First-principles data

r2SCAN+rVV10//rev-vdW-DF2 gives the reaction Ir(EtCp)(cod)* → Ir(cod)* + (EtCp)* on Ir(211) precovered with 7.7 CO per nm² (1.82 nm² cell, cod: 1,5-cyclooctadiene) (remark: the same calculation in rev-vdW-DF2 missed its lab check on clean surfaces' barriers; any barrier to entering the layer is left out; DFT didn't follow the whole path) an apparent activation energy relative to the gas-phase reactant of -1.41 eV. RPBE//rev-vdW-DF2 gives the elementary step CH₃CH₂OH* → CH₃CH₂O* + H* on CH₂CHCHCH₂-covered Ru(0001) with 2.0 preadsorbed CH₂CHCHCH₂ per nm² (surface cell area 1.02 nm²) (remark: any barrier to entering the layer is left out) an apparent activation energy relative to the gas-phase reactant of 0.90 eV. RPBE//rev-vdW-DF2 gives the reaction Co(iPr-amd)2* → Co(iPr-amd)* + iPr-amd* on Si-terminated CoSi2(111) precovered with 2.0 N(CH3)2 per nm² (1.49 nm² cell, iPr-amd: N,N'-diisopropylacetamidinate) (remark: a lower path may have been missed; only an estimate, as no saddle converged; may be bound too weakly, as this method favours another spin) an apparent activation energy relative to the gas-phase reactant of 3.39 eV. RPBE//rev-vdW-DF2 gives the reaction AlH3(N(CH3)3)* → AlH2(N(CH3)3)* + H* on Rh(111) precovered with 1.3 hfac per nm² (1.57 nm² cell, hfac: hexafluoroacetylacetonate) an apparent activation energy relative to the gas-phase reactant of -3.20 eV.